Calculated properties

r2SCAN run on 4H-SiC, carbon-silicon pair (CSi–SiC), 4H polytype, charge +1, Cs symmetry, local vibrational mode: the 5th highest of 5, mostly of atoms other than the defect's C and Si, in a phonon gap (remark: its lab check passed, but had no case like this) finished: harmonic wavenumber = 685 cm-1, harmonic wavenumber (³⁰Si in place of ²⁸Si at the defect's Si) = 684 cm-1